Within rev-vdW-DF2 on r2SCAN+rVV10 geometries, the reaction Ge-Se + H2O → Ge-OH + H-Se of one molecule with one Ge-Se bond in GeSe glass (single site chosen for a low-energy product: bond length 2.4 Å, Ge under attack with 4 Se neighbors, departing Se with 2 Ge neighbors and a bond angle of 94°) (remark: barely checked against measurements; a learned potential made the glass; probably about 0.2 eV too low, to judge by coupled cluster on molecules; a higher saddle may lie on the way) is found to have a transition-state energy (relative to the free gas and the empty glass) of 0.83 eV and an activation barrier (from the molecule's lowest state beside the bond) of 0.99 eV.